Q: What does r²SCAN+rVV10 give for an individual H atom on a suspended single-layer h-BN membrane with an isolated nitrogen monovacancy (where it lands from above, the relaxed defect's two sides differing and one being called the upper)?
A: The z coordinate above the sheet's mid-plane is 1.47 Å, the Bader effective charge of H is -0.64 e, the atomic magnetic moment of H, integrated over the PAW sphere is 0.00 μB, the nearest-neighbour H(guest)–B(sheet) separation is 1.20 Å, the maximum atomic displacement Δr_max within the membrane is 1.23 Å and the net spin moment is 0.00 μB.

Task: estimate the r²SCAN+rVV10 result for 1T-TiS2 monolayer, free-standing, with one top-side S point vacancy and one Cs atom (at the top of the penetration barrier).
Answer: signed height from the midplane of the layer, positive above 0.01 Å, QB(Cs) 0.73 e, shortest cesium–titanium distance 2.96 Å, shortest cesium–sulfur distance 3.05 Å and deformation energy of the sheet 4.85 eV